## Bi-doped Si$_{3}$Ge (P-4m2, 1.56% of Ge sites substituted, 1.9×10²⁰ cm⁻³), ordered alloy phase, periodic dopants in the neutral charge state, undoped r2SCAN lattice vectors, spin-orbit effects omitted
r2SCAN results
remark: the same calculation in HSE06 missed its lab check; the sampled k-points may miss some valleys
Fermi level relative to the valence band maximum: 0.730 eV
electron optical mass: 0.453 m0
unscreened plasma frequency: 0.757 eV

## substitutionally In-doped MgZnO$_{2}$ (Pmc21), In_Zn on 3.12% of the Zn sites, 6.6×10²⁰ cm⁻³, ordered alloy phase, periodic dopants in the neutral charge state, undoped r2SCAN lattice vectors, spin-orbit effects omitted
r2SCAN results
remark: the same calculation in HSE06 missed its lab check
Fermi level relative to the valence band maximum: 3.231 eV
increase in the optical gap ΔE$_{g}$,opt: 0.580 eV
electron optical mass: 0.456 m0
unscreened plasma frequency: 1.41 eV

## Zn$_{2}$SnO$_{4}$ (P$_{4122}$) with Mo at 3.12% of the Zn positions and a dopant density of 7.7×10^20 cm^-3, charge-neutral periodic doping, site bonded to 6 oxygen atoms, cell fixed to the undoped r2SCAN lattice, no spin-orbit interaction
r2SCAN results
remark: the same calculation in HSE06 missed its lab check
Fermi level relative to the valence band maximum: 2.974 eV
increase in the optical gap ΔE$_{g}$,opt: 0.961 eV
electron optical mass: 0.407 m0
unscreened plasma frequency: 1.62 eV

## As-doped diamond (Fd-3m) with [As] = 1.4×10²¹ cm⁻³ (0.781 at.% on C sites), periodic neutral impurities, r2SCAN lattice of the undoped host, spin-orbit coupling neglected
TASK on r2SCAN geometries results
remark: the same calculation in HSE06 missed its lab check
Fermi level relative to the valence band maximum: 4.471 eV
electron optical mass: 0.386 m0
unscreened plasma frequency: 2.23 eV

## heavily tin-doped BAs (F-43m, 2.3×10²¹ dopant atoms/cm³ on 6.25% of the boron sites), periodic neutral impurities, r2SCAN lattice of the undoped host, spin-orbit coupling neglected
HSE06 on r2SCAN geometries results
remark: this method missed its lab check; the Fermi level is uncertain
Fermi level relative to the valence band maximum: 1.993 eV